Simulation summary

r²SCAN+rVV10 run on NaGeP in R3m finished: E_form = -0.37 eV atom⁻¹